DFT results

formula & symmetry & system & theory & remark & equilibrium activation energy Q for diffusion via Rh vacancies in the Rh-rich limit, measured from its lowest-energy site [eV] & activation energy for Al-vacancy-mediated diffusion at equilibrium under Rh-rich conditions, referenced to the most stable site [eV] & activation energy for Rh-vacancy-mediated diffusion at equilibrium under Al-rich conditions, referenced to the most stable site [eV] & equilibrium activation energy Q for diffusion via Al vacancies in the Al-rich limit, measured from its lowest-energy site [eV] \\
\hline
rhodium aluminide (RhAl) & Pm-3m, no. 221 & Pt impurity, rich limits set by the pure elements or spontaneous vacancies, ignoring other compounds & PBEsol on r2SCAN geometries & the same calculation in r2SCAN missed its lab check; this route is in doubt & 5.75 & 2.68 & 3.36 & 8.02 \\